Simulation summary

Q: What does RPBE give for Al2MgO4 (space group Fd-3m) (spinel structure, in shear on (111) along [-1-12], other stresses relaxed) (remark: the same calculation in r2SCAN missed its lab check; in r2SCAN an instability sets in before the peak)?
A: The ideal shear strength (ISS) taken as the first peak in true stress is 17.1 GPa.

Task: estimate the PBEsol result for RhSi (space group P2_13) (B20 structure, in shear on (001) along [110], other stresses relaxed) (remark: the same calculation in r2SCAN missed its lab check).
Answer: ideal shear strength (ISS) taken as the first peak in true stress 16.1 GPa

Q: What does r2SCAN give for ordered Be-for-In substitution (1 per 8 In sites) in InP (space group F-43m) (neutral In7BeP8 cell of symmetry F-43m, in shear on (111) along [11-2], other stresses relaxed) (remark: not checked against measurements; earlier instabilities weren't tested; the crystal gives way abruptly)?
A: The ideal shear strength (ISS) taken as the first peak in true stress is 4.94 GPa and the γ_eng at τ_peak is 39.4 %.

Q: What does PBEsol give for O2Zr (space group Pca2_1) (polar orthorhombic structure, axes b < c < a, in shear on (001) along [100], other stresses relaxed) (remark: the same calculation in r2SCAN missed its lab check; the functionals may not fail in the same way)?
A: The ideal shear strength (ISS) taken as the first peak in true stress is 5.02 GPa.